* ScZrTaO6 in P42nm, No. 102, +2.4% (001) biaxial strain, out-of-plane dimension fixed: HSE06 (remark: doubtful: two programs disagree under PBEsol) strain energy 18.60 meV per atom
* TaCo in Pm-3m, No. 221, cell parameters taken from VCo: HSE06 theoretical band gap 0.0 eV